First-principles data

Q: What does PBE give for a film with its surfaces parallel to the (0001) planes of bismuth (Bi) (with a thickness of about 8 Å) (remark: doubtful)?
A: The WF is 4.15 eV.

Q: What does PBEsol give for the (001) facet of vanadium disilicide (VSi2) in Fddd, orthorhombic (film 10.4 angstroms in thickness)?
A: The WF is 4.25 eV.
Experiment gives VSi2 (P6222) a work function of 3.2 eV (298 K).